Relaxed structures from a DFT study of Ga at the coincidence interface of Cu(111) with β-Si3N4(0001)

They can include metastable forms and reference structures, such as a clean host or a free molecule. Learned potentials proposed many of the starting structures, and made any amorphous part.

A slab (Cu59GaN32Si24), relaxed in r2SCAN with the first 23 atoms held:
116
Lattice="7.5849 0 0 -3.7924 6.5687 0 0 0 37.65" pbc="T T F"
N 2.398 0.211 15.464
N 6.218 1.977 15.464
Si 0.215 2.674 15.516
N 0.006 4.386 15.549
N 2.779 4.402 15.464
Si -1.581 5.061 15.516
Si 1.384 5.423 15.516
Si 2.376 1.151 16.909
Si 5.415 1.488 16.909
N 1.024 2.183 16.947
N 3.798 2.197 16.91
Si 3.604 3.951 16.909
N -2.411 4.607 16.947
N 1.406 6.37 16.947
Cu 0.073 2.856 18.585
Cu -1.353 5.094 18.585
Cu 1.298 5.21 18.585
Cu 3.698 0.677 18.944
Cu 5.165 2.87 18.944
Cu 2.532 3.043 18.944
Cu 1.276 0.68 18.962
Cu 6.373 0.77 18.962
Cu 3.747 5.14 18.962
N 0.006 4.386 6.497
N 2.367 0.26 6.712
N 6.191 1.925 6.712
N 2.837 4.405 6.712
Si -0.025 2.71 6.967
Si 1.473 5.197 6.967
Si -1.43 5.251 6.967
Si 2.404 1.184 8.116
Si 5.373 1.495 8.116
Si 3.619 3.911 8.116
N 3.798 2.197 8.157
N 1.031 2.269 8.218
N -2.34 4.557 8.218
N 1.327 6.332 8.218
N 2.35 0.248 9.64
N 6.21 1.916 9.64
N 0.006 4.386 9.645
N 2.835 4.425 9.64
Si 0.184 2.659 9.695
Si -1.579 5.095 9.695
Si 1.413 5.404 9.695
Si 2.412 1.17 11.101
Si 5.38 1.509 11.101
N 1.013 2.193 11.132
N 3.798 2.197 11.111
Si 3.603 3.91 11.101
N -2.397 4.611 11.131
N 1.402 6.355 11.132
N 2.387 0.226 12.563
N 6.211 1.96 12.563
Si 0.203 2.672 12.588
N 0.006 4.386 12.589
N 2.797 4.404 12.563
Si -1.577 5.072 12.588
Si 1.392 5.414 12.588
Si 2.409 1.169 14.017
Si 5.383 1.508 14.017
N 1.011 2.185 14.038
N 3.798 2.196 14.043
Si 3.603 3.913 14.017
N -2.403 4.617 14.037
N 1.41 6.357 14.038
Cu 0.004 4.386 20.652
Cu 5.051 -0.001 20.926
Cu -1.215 2.215 20.939
Cu 1.266 2.209 20.926
Cu -2.512 4.382 20.927
Cu 2.494 4.416 20.939
Cu -1.267 6.528 20.939
Cu 0.005 0.007 20.981
Cu 3.796 2.197 20.958
Cu -0.001 1.477 23.006
Cu 2.519 1.461 22.988
Cu 5.064 1.472 22.989
Cu -1.252 3.669 22.959
Cu 1.244 3.669 22.955
Cu 3.78 3.671 22.989
Cu -2.529 5.843 23.005
Cu -0.003 5.832 22.957
Cu 2.518 5.851 23.004
Cu 3.784 0.742 25.037
Cu -0.009 2.94 25.048
Cu 2.51 2.933 25.039
Cu 5.044 2.941 25.037
Cu -1.275 5.121 25.046
Cu 1.246 5.124 25.047
Cu 1.245 0.745 25.063
Cu 6.31 0.741 25.06
Cu 3.782 5.131 25.063
Cu 2.515 0.015 27.098
Cu 5.046 0.015 27.11
Cu 7.569 0.017 27.144
Cu 1.248 2.209 27.119
Cu 3.782 2.203 27.104
Cu 6.308 2.204 27.099
Cu -0.017 4.396 27.114
Cu 2.512 4.396 27.105
Cu 5.045 4.396 27.108
Cu 2.505 1.452 29.147
Cu 5.061 1.466 29.149
Cu 3.789 3.682 29.147
Cu -0.019 1.501 29.203
Cu -1.278 3.675 29.188
Cu -2.518 5.841 29.174
Cu -0.027 5.846 29.188
Cu 2.491 5.845 29.203
Ga 1.197 3.699 29.33
Cu 3.818 0.76 31.147
Cu 5.046 2.892 31.146
Cu 3.817 5.11 31.149
Cu 1.282 0.716 31.15
Cu 6.335 0.729 31.161
Cu 2.614 2.874 31.169

A slab (Cu59GaN32Si24), relaxed in r2SCAN with the first 23 atoms held:
116
Lattice="7.5849 0 0 -3.7924 6.5687 0 0 0 37.65" pbc="T T F"
N 2.398 0.211 15.464
N 6.218 1.977 15.464
Si 0.215 2.674 15.516
N 0.006 4.386 15.549
N 2.779 4.402 15.464
Si -1.581 5.061 15.516
Si 1.384 5.423 15.516
Si 2.376 1.151 16.909
Si 5.415 1.488 16.909
N 1.024 2.183 16.947
N 3.798 2.197 16.91
Si 3.604 3.951 16.909
N -2.411 4.607 16.947
N 1.406 6.37 16.947
Cu 0.073 2.856 18.585
Cu -1.353 5.094 18.585
Cu 1.298 5.21 18.585
Cu 3.698 0.677 18.944
Cu 5.165 2.87 18.944
Cu 2.532 3.043 18.944
Cu 1.276 0.68 18.962
Cu 6.373 0.77 18.962
Cu 3.747 5.14 18.962
N 0.006 4.386 6.497
N 2.367 0.26 6.712
N 6.192 1.925 6.712
N 2.837 4.405 6.712
Si -0.025 2.71 6.967
Si 1.473 5.198 6.967
Si -1.43 5.251 6.967
Si 2.404 1.184 8.116
Si 5.373 1.495 8.116
Si 3.619 3.911 8.116
N 3.799 2.197 8.157
N 1.031 2.269 8.218
N -2.34 4.557 8.218
N 1.327 6.332 8.218
N 2.35 0.248 9.64
N 6.21 1.916 9.64
N 0.006 4.386 9.645
N 2.835 4.425 9.64
Si 0.184 2.659 9.695
Si -1.579 5.095 9.695
Si 1.413 5.404 9.695
Si 2.412 1.17 11.101
Si 5.38 1.509 11.101
N 1.013 2.193 11.131
N 3.798 2.197 11.111
Si 3.603 3.911 11.1
N -2.397 4.611 11.131
N 1.402 6.355 11.132
N 2.387 0.226 12.563
N 6.211 1.96 12.563
Si 0.203 2.672 12.588
N 0.006 4.386 12.589
N 2.797 4.404 12.563
Si -1.577 5.072 12.588
Si 1.392 5.414 12.588
Si 2.409 1.169 14.017
Si 5.383 1.508 14.017
N 1.01 2.185 14.038
N 3.798 2.197 14.043
Si 3.603 3.913 14.017
N -2.403 4.617 14.037
N 1.41 6.357 14.038
Cu 0.006 4.389 20.653
Cu 5.052 0.002 20.927
Cu -1.213 2.217 20.938
Cu 1.268 2.211 20.926
Cu -2.51 4.385 20.925
Cu 2.495 4.418 20.938
Cu -1.265 6.53 20.941
Cu 0.006 0.009 20.98
Cu 3.799 2.2 20.959
Cu 0.002 1.48 23.006
Cu 2.522 1.463 22.986
Cu 5.069 1.477 22.99
Cu -1.25 3.674 22.956
Cu 1.247 3.673 22.954
Cu 3.783 3.675 22.989
Cu -2.527 5.848 23.006
Cu 0.001 5.835 22.959
Cu 2.521 5.854 23.004
Cu 3.788 0.747 25.032
Cu -0.005 2.945 25.045
Cu 2.513 2.936 25.031
Cu 5.052 2.946 25.036
Cu -1.269 5.125 25.048
Cu 1.251 5.128 25.047
Cu 1.249 0.749 25.066
Cu 6.318 0.744 25.064
Cu 3.789 5.135 25.064
Cu 2.518 0.024 27.101
Cu 5.042 0.025 27.103
Cu -1.27 2.219 27.1
Cu 1.254 2.213 27.109
Cu 3.784 2.213 27.099
Cu -2.53 4.402 27.113
Cu -0.014 4.399 27.12
Cu 2.518 4.394 27.091
Cu 7.572 0.02 27.157
Cu 2.507 1.481 29.141
Cu 5.064 1.491 29.149
Cu 3.792 3.692 29.149
Cu -0.001 1.532 29.193
Cu -1.261 3.684 29.191
Cu 1.228 3.667 29.194
Cu -0.032 5.85 29.192
Cu -2.491 5.854 29.196
Ga 2.447 5.824 29.267
Cu 3.8 0.814 31.138
Cu 2.577 2.939 31.139
Cu 5.028 2.937 31.149
Cu 1.278 0.775 31.156
Cu 6.349 0.803 31.182
Cu 3.843 5.152 31.182

A slab (Cu60GaN32Si24), relaxed in r2SCAN with the first 23 atoms held:
117
Lattice="7.5849 0 0 -3.7924 6.5687 0 0 0 37.65" pbc="T T F"
N 2.398 0.211 15.464
N 6.218 1.977 15.464
Si 0.215 2.674 15.516
N 0.006 4.386 15.549
N 2.779 4.402 15.464
Si -1.581 5.061 15.516
Si 1.384 5.423 15.516
Si 2.376 1.151 16.909
Si 5.415 1.488 16.909
N 1.024 2.183 16.947
N 3.798 2.197 16.91
Si 3.604 3.951 16.909
N -2.411 4.607 16.947
N 1.406 6.37 16.947
Cu 0.073 2.856 18.585
Cu -1.353 5.094 18.585
Cu 1.298 5.21 18.585
Cu 3.698 0.677 18.944
Cu 5.165 2.87 18.944
Cu 2.532 3.043 18.944
Cu 1.276 0.68 18.962
Cu 6.373 0.77 18.962
Cu 3.747 5.14 18.962
Ga 4.082 4.284 5.204
N -0.021 4.344 6.48
N 2.408 0.216 6.719
N 6.164 1.894 6.695
N 2.807 4.441 6.747
Si -1.647 5.168 6.72
Si -0.05 2.689 6.958
Si 1.359 5.174 7.009
Si 2.399 1.143 8.098
Si 5.359 1.487 8.119
N 3.781 2.195 8.136
N 1.021 2.248 8.2
Si 3.623 3.902 8.2
N -2.376 4.572 8.215
N 1.328 6.321 8.235
N 2.359 0.245 9.635
N 6.201 1.909 9.632
N -0.003 4.372 9.631
Si 0.18 2.648 9.686
N 2.804 4.414 9.662
Si -1.588 5.095 9.657
Si 1.384 5.399 9.719
Si 2.408 1.165 11.096
Si 5.376 1.51 11.103
N 1.007 2.184 11.123
N 3.795 2.198 11.101
Si 3.605 3.911 11.118
N -2.4 4.616 11.117
N 1.394 6.356 11.14
N 2.388 0.226 12.559
N 6.208 1.96 12.56
Si 0.202 2.669 12.585
N 0.004 4.384 12.58
N 2.795 4.405 12.569
Si -1.58 5.073 12.579
Si 1.388 5.413 12.597
Si 2.409 1.167 14.018
Si 5.382 1.509 14.02
N 1.009 2.184 14.033
N 3.798 2.196 14.037
Si 3.605 3.913 14.023
N -2.401 4.617 14.032
N 1.408 6.358 14.038
Cu 0.005 4.387 20.653
Cu -1.215 2.215 20.941
Cu 1.266 2.21 20.926
Cu -2.511 4.383 20.926
Cu 2.494 4.416 20.94
Cu -1.266 6.528 20.94
Cu 1.258 6.567 20.927
Cu 0.004 0.008 20.981
Cu 3.797 2.197 20.958
Cu 0.002 1.477 23.006
Cu 2.522 1.46 22.987
Cu 5.067 1.471 22.989
Cu -1.251 3.67 22.96
Cu 1.244 3.669 22.956
Cu 3.783 3.669 22.988
Cu -2.527 5.843 23.007
Cu -0.002 5.832 22.959
Cu 2.52 5.85 23.005
Cu 3.792 0.737 25.037
Cu -0.003 2.937 25.05
Cu 2.516 2.931 25.035
Cu 5.053 2.938 25.036
Cu 1.253 5.121 25.049
Cu 1.254 0.742 25.061
Cu 6.319 0.737 25.062
Cu -1.266 5.117 25.051
Cu 3.79 5.125 25.061
Cu 2.519 0.012 27.103
Cu 5.047 0.011 27.11
Cu 7.575 0.013 27.141
Cu -1.272 2.205 27.1
Cu 1.253 2.206 27.111
Cu 3.782 2.203 27.096
Cu -2.535 4.395 27.112
Cu -0.01 4.392 27.124
Cu 2.517 4.394 27.1
Cu 2.497 1.465 29.137
Cu 5.06 1.467 29.137
Cu 3.777 3.685 29.137
Cu -0.016 1.512 29.185
Cu -1.263 3.674 29.186
Cu 1.235 3.676 29.188
Cu -2.512 5.839 29.184
Cu -0.015 5.836 29.186
Cu 2.483 5.835 29.186
Cu 1.248 0.745 31.134
Cu 6.308 0.743 31.135
Cu 3.779 0.787 31.123
Cu 2.553 2.912 31.123
Cu 5.005 2.912 31.122
Cu 3.781 5.127 31.135

A slab (Cu60GaN32Si24), relaxed in r2SCAN with the first 23 atoms held:
117
Lattice="7.5849 0 0 -3.7924 6.5687 0 0 0 37.65" pbc="T T F"
N 2.398 0.211 15.464
N 6.218 1.977 15.464
Si 0.215 2.674 15.516
N 0.006 4.386 15.549
N 2.779 4.402 15.464
Si -1.581 5.061 15.516
Si 1.384 5.423 15.516
Si 2.376 1.151 16.909
Si 5.415 1.488 16.909
N 1.024 2.183 16.947
N 3.798 2.197 16.91
Si 3.604 3.951 16.909
N -2.411 4.607 16.947
N 1.406 6.37 16.947
Cu 0.073 2.856 18.585
Cu -1.353 5.094 18.585
Cu 1.298 5.21 18.585
Cu 3.698 0.677 18.944
Cu 5.165 2.87 18.944
Cu 2.532 3.043 18.944
Cu 1.276 0.68 18.962
Cu 6.373 0.77 18.962
Cu 3.747 5.14 18.962
Ga 1.058 3.614 6.072
N 0.158 5.3 6.215
Si -1.544 5.362 6.583
N 1.792 0.448 6.768
N 6.303 1.035 6.796
Si 0.383 1.471 6.776
N 2.628 4.594 6.763
Si 1.648 5.987 6.903
N 3.798 2.28 7.992
Si 3.614 4.022 8.056
N -2.306 4.618 8.073
Si 2.409 1.249 8.223
Si 5.343 1.527 8.252
N 0.959 2.21 8.268
N 1.142 6.461 8.457
N 2.367 0.255 9.642
N 2.834 4.458 9.599
Si -1.576 5.095 9.608
N 6.176 2.018 9.67
Si 0.166 2.704 9.693
N -0.005 4.396 9.667
Si 1.373 5.409 9.74
Si 2.39 1.179 11.114
Si 5.362 1.52 11.131
N 0.992 2.197 11.126
N 3.779 2.209 11.064
Si 3.606 3.937 11.076
N -2.4 4.639 11.079
N 1.421 6.367 11.173
N 2.801 4.402 12.55
N 2.381 0.231 12.559
N 6.197 1.985 12.572
Si 0.197 2.683 12.592
N 0.006 4.396 12.585
Si -1.582 5.076 12.563
Si 1.398 5.417 12.609
Si 2.405 1.169 14.022
Si 5.379 1.512 14.029
N 1.007 2.186 14.032
N 3.794 2.196 14.029
Si 3.605 3.915 14.015
N -2.402 4.622 14.021
N 1.415 6.361 14.046
Cu 0.005 4.388 20.653
Cu -1.215 2.216 20.941
Cu 1.266 2.21 20.925
Cu -2.512 4.384 20.926
Cu 2.494 4.416 20.94
Cu -1.266 6.528 20.941
Cu 1.258 6.568 20.927
Cu 0.004 0.009 20.981
Cu 3.797 2.198 20.958
Cu 0.002 1.478 23.006
Cu 2.522 1.461 22.987
Cu 5.066 1.472 22.989
Cu -1.251 3.671 22.96
Cu 1.244 3.67 22.956
Cu 3.783 3.67 22.988
Cu -2.528 5.844 23.007
Cu -0.002 5.832 22.96
Cu 2.52 5.851 23.005
Cu 3.791 0.738 25.037
Cu -0.003 2.938 25.05
Cu 2.515 2.932 25.035
Cu 5.053 2.939 25.036
Cu 1.253 5.122 25.049
Cu 1.254 0.743 25.062
Cu 6.318 0.739 25.062
Cu -1.266 5.118 25.051
Cu 3.789 5.127 25.061
Cu 2.519 0.013 27.103
Cu 5.047 0.013 27.11
Cu 7.574 0.015 27.141
Cu -1.272 2.207 27.1
Cu 1.252 2.208 27.111
Cu 3.782 2.204 27.096
Cu -2.535 4.396 27.112
Cu -0.011 4.394 27.124
Cu 2.516 4.396 27.1
Cu 2.497 1.467 29.137
Cu 5.059 1.468 29.137
Cu 3.776 3.686 29.137
Cu -0.016 1.514 29.184
Cu -1.264 3.676 29.186
Cu 1.234 3.678 29.188
Cu -2.512 5.841 29.184
Cu -0.016 5.838 29.186
Cu 2.482 5.836 29.187
Cu 1.247 0.747 31.134
Cu 6.308 0.744 31.135
Cu 3.779 0.789 31.123
Cu 2.553 2.914 31.123
Cu 5.004 2.914 31.122
Cu 3.781 5.128 31.135
